Simulation summary

[PBE+D3(BJ)] AlB5P6 (#38): volume = 16 Å³ per atom